Calculated properties

We ran DFT (r2SCAN) on Zn₅CdSe₃S₃ (R3) (2/2 superlattice) and found that its directionally averaged hole effective mass (harmonic mean) is 0.396 m0.
We ran hybrid DFT (HSE06) on Hf3Zr3FeSe2 (P-62m) (1 + 1 superlattice) and found that its density of electronic states g(E) within roughly 0.4 eV on either side of the Fermi level is 0.433 states/eV per atom.
When Fe₂Ta₃ (I4/mmm) is calculated with hybrid DFT (HSE06), the density of electronic states g(E) within roughly 0.4 eV on either side of the Fermi level is 0.626 states/eV per atom, the spin polarisation of the electronic states near the Fermi level is -18.32 % and the max. atomic spin moment ms is 2.622 μB.
We ran DFT (r2SCAN) on RuFe₃ (P6₃/mmc) and found that its density of electronic states g(E) within roughly 0.4 eV on either side of the Fermi level is 1.119 states/eV per atom.
We ran DFT (PBEsol) on TaTiCo2 (Pmmm) (3 + 3 superlattice) (remark: doubtful) and found that its crystallographic density Dx is 10.84 g/cm^3, its mean distance to the closest neighbouring atom is 2.535 angstrom, its lattice parameter a is 2.909 angstrom, its unit-cell edge length b is 4.259 angstrom, its lattice parameter c is 12.86 angstrom and its average bond length from Ti to its 8 closest atoms is 2.548 angstrom.
When AlZrHf (Amm2) (1/1 superlattice) is calculated with hybrid DFT (HSE06), the density of electronic states g(E) within roughly 0.4 eV on either side of the Fermi level is 0.603 states/eV per atom.
We ran SCAN on FeB-type ZrSi and found that its density of electronic states g(E) within roughly 0.4 eV on either side of the Fermi level is 0.291 states/eV per atom.
We ran LDA (VWN) on PdCuHf₂ (P4mm) (1/1 superlattice) and found that its density of electronic states g(E) within roughly 0.4 eV on either side of the Fermi level is 0.539 states/eV per atom.